First-principles data

Q: What does RPBE//rev-vdW-DF2 give for the reaction CHCHCH* → C2H2* + CH* on Ni/Si-terminated NiSi(010) (axes b < a < c) (remark: the barrier may be too low, as DFT didn't follow the whole path)?
A: The energy barrier for the surface reaction from the adsorbed initial state is 0.97 eV.

Task: estimate the DFT (r2SCAN) result for a CuAl2(100) slab [#140] (C16 structure, 18.0 Å slab, relaxed in the 1×1 cell, a cut that shares one atomic plane's atoms between the two sides, with Al outermost on both sides, on one of the slab's two faces, for the Cu atom 0.71 Å below the outermost atom).
Answer: out-of-plane displacement Δz from the bulk site (positive outward) -0.10 Å, lateral atomic relaxation from the bulk-truncated position 0.01 Å, net Bader charge -1.43 e and d_min(Cu-Cu) 2.379 Å

Task: estimate the DD-PBE0 on HSE06 geometries result for substitutional W on the Hf site (W_Hf) in HfZrO4 [#7] (polar orthorhombic phase, Hf and Zr in alternate (001) planes, charge 0, spin 1, about C1 symmetry, nucleus: Zr with 7 O at 2.04 to 2.26 Å, 3.44 Å from the atom with the most spin) (remark: hardly checked against measurements for such a metal; the isotropic part lacks core polarization).
Answer: b(⁹¹Zr) (axial hf coupling, A∥ = a + 2b) -0.33 MHz

Task: estimate the hybrid DFT (HSE06) result for a Si dangling bond (Si_2O≡Si•) near the interface of the HfO2/SiO2 stack with Si(001) (model 2) (0.5 Å into the Si from interface 1, the upper (001) face of Si against SiO2, total charge 0, reaction: Si• + HCl → Si-Cl + H) (remark: one path at one site in one model; not checked against measurements).
Answer: energy barrier from the initial state to the transition state 0.59 eV, barrier height for the reverse reaction 0.49 eV and reaction energy 0.10 eV

Task: estimate the DFT (r2SCAN) result for an O atom (neighbours In at 2.12 Å (which has 6 O), In at 2.17 Å (5 O), In at 2.17 Å (5 O), In at 2.43 Å (6 O); 3.64 Å from the defect) at an O vacancy holding one H (charge +1; as H on metal; the missing O was bonded to 3 In; nearest metals In at 1.9 Å, In at 2.0 Å, In at 2.1 Å, Zn at 3.5 Å and In at 3.5 Å) in amorphous indium-zinc oxide (5:1 In:Zn) (remark: such values missed their lab check; a learned potential made the glass).
Answer: ¹⁷O quadrupole coupling C_Q (eQV_zz/h) 2.97 MHz and EFG asymmetry parameter η 0.72

Task: estimate the PBEsol on HSE06 geometries result for substitutional N on the C site paired with antisite C on the Si sublattice (N_C–C_Si) in 3C-SiC (3C polytype, charge 0, spin 1/2, about C3v symmetry, nucleus: C with 1 C at 1.56 Å and 3 Si at 1.91 to 1.94 Å, 1.56 Å from the atom with the most spin, mean of 3 alike).
Answer: A_iso(¹³C) -3.27 MHz, axial component b of the carbon-13 hyperfine tensor (A∥ = a + 2b) 1.15 MHz and site spin magnetisation (Voronoi-cell integration) 0.016 electrons

Q: What does HSE06 ΔSCF on r2SCAN+rVV10 geometries give for a C atom (in a molecule with no bond to the surface; bonded to H, 2 C and Ru; C-C 1.44 to 1.52 Å, C-Ru 2.16 Å; one of 4 alike) of intact adsorbed (benzene)(1,3-cyclohexadiene)ruthenium on α-cristobalite SiO2 (101) with silanol number α_OH = 4.9 nm⁻² (single silanols) (at a coverage of 0.61/nm²) (remark: not checked against measurements)?
A: The core-level C 1s binding-energy shift (relative to C bonded to H, 2 C and Ru in gaseous Ru(C6H6)(chd), a mean over 4 such atoms) is -0.07 eV.

Q: What does DFT (r2SCAN) give for IrSi [#62] (MnP prototype, b < a < c setting, [010] tensile loading, other stresses relaxed to zero) (remark: past the first instability in r2SCAN)?
A: The lateral strain normal to both the tensile axis and [100] at 30% elongation is -17.4 %.

Task: estimate the DFT (PBEsol) result for the band of the C-C stretch of CH3 bonded to C (2 modes per cell) at the reacting site after the step ZnEt2 → ZnEt* + Et* on bare Mo(110) surface (slab model with a cell area of 1.1 nm²) (remark: not checked against measurements; the product may have lower forms).
Answer: absolute IR intensity A per cell (E-field perpendicular to the surface) 0.6 km/mol

Task: estimate the harmonic transition-state theory on RPBE//rev-vdW-DF2 result for the reaction Si3H8* → SiH3SiH2SiH2* + H* on Si-terminated NiSi2(111) precovered with 15.6 Ni per nm² (1.15 nm² cell) (remark: an adsorbate has partly split; an adsorbed state may be short-lived).
Answer: common logarithm of the rate constant of the back reaction in s⁻¹ per site, at 300 °C and unit coverages 7.3

Q: What does LAK on r2SCAN geometries give for a Ga atom (bonded to 4 O; 2.99 Å from the defect) at interstitial H (charge -1; as H on metal; nearest metals Ga at 1.8 Å, In at 1.9 Å, Ga at 2.8 Å, Ga at 3.0 Å and Zn at 3.2 Å) in a-In–Ga–Zn–O with cation ratio In:Ga:Zn = 1:4:1 (remark: such values missed their lab check; a learned potential made the glass; usually not the lowest form at this charge)?
A: The gallium-71 quadrupolar coupling C_Q is 15.0 MHz.

Q: What does r2SCAN+rVV10 give for zinc- and zirconium-codoped wurtzite AlN, with 8.33% and 8.33% of cation sites occupied, respectively ((0001) layer under equibiaxial strain of -1%, one Al40Zn4Zr4N48 special quasi-random cell, domain-wall-free polarity inversion through the h-BN-like layered structure) (remark: not checked against measurements)?
A: The energy barrier to polarisation reversal, ΔE_b is 428.9 meV per formula unit, the energy difference between the reversed and initial states at fixed dopant positions is 2.4 meV per formula unit and the P_s along c (ΔP/2) is 130.4 μC cm⁻².

Q: What does optB88-vdW//rev-vdW-DF2 give for NiCl2 adsorbed on Al/Ni-terminated NiAl(110) precovered with 7.5 CH3 per nm² (0.94 nm² cell) (remark: the same calculation in rev-vdW-DF2 missed its lab check on clean surfaces; the layer rearranges into a higher form than its reference, and a lower one may exist; the layer has a lower arrangement that the search missed)?
A: The adsorption energy (negative values indicate binding) is -2.44 eV and the adsorption energy penalty vs. the clean surface (positive = weaker binding) is 0.65 eV.

Q: What does DFT (r2SCAN) give for an O atom (bonded to 2 In and 2 Zn; 2.60 Å from the defect) at an O vacancy with one H 2.7 Å away (charge -1; as H on metal; the missing O was bonded to 3 In and 1 Zn; the metals nearest to the vacant site are In at 1.5 Å, In at 2.1 Å, Zn at 2.2 Å, In at 2.4 Å and In at 3.7 Å) in amorphous indium-zinc oxide (2:1 In:Zn) (remark: such values missed their lab check; a learned potential made the glass; it may ionize in a larger cell; metals trap two of the electrons, and in HSE06 such forms are almost never as stable as charge +1)?
A: The ¹⁷O quadrupole coupling C_Q (eQV_zz/h) is 1.74 MHz and the EFG asymmetry parameter η is 0.85.

Task: estimate the DFT (PBEsol) result for an adsorbed bismuth cluster of 4 atoms on single-layer MoSe2 (lowest total energy among the structures sampled, no cluster-surface reaction) (remark: the same calculation in r2SCAN+rVV10 missed its lab check; a cluster changed between flat and heaped in this method; the flat form isn't level).
Answer: binding energy per atom relative to isolated adatoms (positive = bound) 2.14 eV, single-atom removal energy, referenced to an isolated adatom on the surface 3.53 eV, cluster binding energy per atom with respect to atoms in vacuum (> 0 if bound) 2.50 eV and energy cost of dividing into two surface-bound clusters with 2 and 2 atoms 3.32 eV

Q: What does RPBE//rev-vdW-DF2 give for the elementary step N(CH3)3* → CH3N(CH2)CH3* + H* on the Al/Cu-terminated η2-CuAl(001) surface, with cell axes ordered b < c < a?
A: The energy barrier for the surface reaction from the adsorbed initial state is 1.66 eV and the TS energy vs. gas-phase reactant is 1.24 eV.

Task: estimate the PBEsol on HSE06 geometries result for substitutional Ni on the Al site (Ni_Al) in wurtzite AlN [#186] (charge +1, spin 1, about C3v symmetry, nucleus: Ni with 4 N at 1.89 to 1.93 Å, part of the defect and with the most spin) (remark: transition-metal guests' couplings missed their lab check; may be spin-contaminated; much of the isotropic part may be the PAW potential's error; the orbital term is left out, and may be large).
Answer: isotropic ⁶¹Ni hyperfine interaction 34.9 MHz

Task: estimate the LAK on r2SCAN geometries result for an In atom (bonded to 7 O; 3.89 Å from the defect) at interstitial H (charge -1; as H on metal; nearest metals Ga at 1.6 Å, Ga at 2.9 Å, In at 2.9 Å, In at 3.0 Å and Ga at 3.2 Å) in amorphous indium-gallium oxide (3:1 In:Ga) (remark: such values missed their lab check, which had only other elements; a learned potential made the glass; usually not the lowest form at this charge).
Answer: ¹¹⁵In NQCC (C_Q) -180 MHz

Q: What does DFT (r2SCAN) give for nitrogen interstitial close to the SiO2/Si3N4 interface (in Si3N4 (amorphous), d = 1.3 Å from interface 1, bonded neighbours 1 N + 1 Si and 1 N + 2 Si in charge states +1 and -1, respectively) (remark: one site in one model; the glass itself may hold the carrier; the same calculation in HSE06 missed its lab check)?
A: The +1/0 CTL referenced to the VBM of amorphous Si3N4 is 0.05 eV.

Task: estimate the HSE06-D3(BJ) on r2SCAN+rVV10 geometries result for a bilayer of GaSe-type Ga2SSe (Se-Ga-Ga-S from the bottom) on SnS2 in AbC CbbC stacking (sites lettered from the bottom, anions in capitals, strained to a common lattice) (remark: not checked against measurements).
Answer: electrostatic potential difference (vacuum above minus vacuum below) -217.0 mV

Task: estimate the binary-encounter-Bethe (BEB) theory on G0W0 levels//ωB97X-D3(BJ) result for gaseous ZnEt2(PMe3) (name: diethyl(trimethylphosphine)zinc) (remark: not checked against measurements).
Answer: ionization rate constant K_iz for Maxwellian electrons at T_e = 2 eV 1.1e-15 m³/s, ionization rate constant K_iz for Maxwellian electrons at T_e = 3 eV 7.1e-15 m³/s, ionization rate constant K_iz for Maxwellian electrons at T_e = 5 eV 4.2e-14 m³/s and ionization rate constant K_iz for Maxwellian electrons at T_e = 10 eV 2e-13 m³/s

Task: estimate the HSE06 ΔSCF on r2SCAN+rVV10 geometries result for a C atom (in C6H14NSi; bonded to 2 H and C, and to Si of the surface; C-C 1.58 Å, C-surface Si 1.88 Å) of reacted SiH3(NiPr2) (split into C6H14NSi (on N and Si), H (on Si) and 2 × H (on N)) on bare β-Si3N4 (0001) surface (at a coverage of 0.67/nm²) (remark: not checked against measurements; the surface is metastable, as it has a lower form; other products may be lower).
Answer: C 1s XPS chemical shift referenced to the C atom bonded to C and 3 H in the free SiH3(NiPr2) molecule -0.59 eV

Q: What does PBEsol on HSE06 geometries give for a substitutional Mg impurity paired with a substitutional Al impurity (Mg_C–Al_C) in cubic diamond (C) (charge +1, spin 1, about C3v symmetry, nucleus: C with 4 C at 1.49 to 1.55 Å, 1.49 Å from the atom with the most spin, mean of 3 alike)?
A: The A_iso(¹³C) is -5.65 MHz, the axial component b of the carbon-13 hyperfine tensor (A∥ = a + 2b) is 0.85 MHz and the site spin magnetisation (Voronoi-cell integration) is 0.005 electrons.

Task: estimate the PBEsol at r2SCAN's lattice result for substitutional Li on the In site (Li_In) in c-In2O3 (charge 0, C2 symmetry, local vibrational mode: the highest of 3, mainly a stretch of O-O) (remark: its lab check passed, but had no case like this).
Answer: vibrational wavenumber in the harmonic approximation using a cell with 80 sites and a single k point 804 cm^-1

Q: What does HSE06 on r2SCAN geometries give for diamond (Fd-3m) with 3.12% of the C atoms replaced by B (5.5×10²¹ cm⁻³) (periodic dopants in the neutral charge state, lattice vectors of the r2SCAN-relaxed undoped host, spin-orbit effects omitted) (remark: this method missed its lab check)?
A: The theoretical doped-minus-undoped band gap difference using the host-like band edges is -0.310 eV.

Q: What does DFT (r2SCAN) give for a Ga atom (bonded to 4 O; 2.77 Å from the defect) at interstitial H (charge -1; as a hydroxyl; nearest metals Ga at 2.4 Å, Ga at 2.5 Å, In at 2.6 Å, Ga at 2.8 Å and In at 3.2 Å) in amorphous In-Ga-Zn oxide (In:Ga:Zn = 2:3:1) (remark: not checked against measurements; a learned potential made the glass; the structure isn't a minimum in HSE06; metals trap two of the electrons, and in HSE06 such forms are almost never as stable as charge +1; without the cell's charged background, about 0.2 eV higher per unit of positive charge; with the core hole its sign may differ)?
A: The Ga 1s binding energy shift in the initial-state approximation, relative to the Ga mean in the pristine film is -0.55 eV and the defect-induced initial-state shift in the Ga 1s binding energy of the same atom is -0.53 eV.

Task: estimate the HSE06 on r2SCAN geometries result for an O atom (bonded to 4 Zn; 2.98 Å from the defect) at an O vacancy holding one H (charge +1; as H on metal; the missing O was bonded to 1 Ga and 3 Zn; nearest metals Zn at 1.8 Å, Zn at 2.0 Å, Zn at 2.3 Å, Ga at 2.9 Å and Zn at 3.4 Å) in a-In–Ga–Zn–O with cation ratio In:Ga:Zn = 2:1:3 (remark: such values missed their lab check; a learned potential made the glass).
Answer: ¹⁷O quadrupole coupling C_Q (eQV_zz/h) 3.49 MHz

Q: What does PBEsol (partly with r2SCAN force constants) + T-matrix give for substitutional Ti on the B site (Ti_B) in zinc blende BP (net charge +1, off-centre Ti in the optimised geometry) (remark: not checked against measurements; from a small supercell, whose images affect the defect strongly)?
A: The lowest resonance frequency in phonon scattering from the phase shifts, including broad resonances is 4.7 THz.

Task: estimate the LAK on r2SCAN geometries result for an O atom (bonded to 1 In, 2 Ga and 1 Zn; 2.83 Å from the defect) at interstitial H (charge -1; as H on metal; nearest metals Ga at 1.5 Å, Zn at 2.3 Å, Ga at 3.1 Å, Ga at 3.2 Å and Ga at 3.2 Å) in a-In–Ga–Zn–O with cation ratio In:Ga:Zn = 1:2:1 (remark: such values missed their lab check; a learned potential made the glass; usually not the lowest form at this charge; the sign means little, as η is near 1).
Answer: ¹⁷O quadrupole coupling C_Q (eQV_zz/h) 1.39 MHz

Task: estimate the DFT (r2SCAN) result for Mg on Ta's site in Ta2C [P-3m1].
Answer: QTAIM atomic charge q(Mg) 1.62 e, magnetic moment on the Mg atom 0 μ_B, relaxation volume ΔV_rel 0.6 Å3 and d_min(Mg-C) 2.29 Å

Q: What does DFT (r2SCAN) give for an ordered alloy with Zr on 1 of 16 Ru sites in Ru [P63/mmc] (neutral Ru15Zr cell of symmetry P-6m2, in tension along [0001], other stresses relaxed) (remark: run without spin, though a magnetic state lies lower at the highest stress)?
A: The lateral strain normal to both the tensile axis and [2-1-10] at 1% elongation is -0.2 %, the lateral strain normal to both the tensile axis and [2-1-10] at 2.5% elongation is -0.6 %, the lateral strain normal to both the tensile axis and [2-1-10] at 5% elongation is -1.1 %, the lateral strain normal to both the tensile axis and [2-1-10] at 7.5% elongation is -1.5 %, the lateral strain normal to both the tensile axis and [2-1-10] at 8.8% elongation is -1.7 % and the lateral strain normal to both the tensile axis and [2-1-10] at 10% elongation is -1.9 %.

Task: estimate the ωB97X-D3(BJ) result for the gas-phase oxidative addition of CH3OH to [Ir(acac)(cod)] to give [IrH(CH3O)(acac)(cod)] (acac: acetylacetonate, cod: 1,5-cyclooctadiene) (remark: a species has a lower, rearranged form).
Answer: ΔS of reaction at 1 bar and 298 K -164.9 J/(mol K) and change in zero-point energy on reaction 3.5 kJ/mol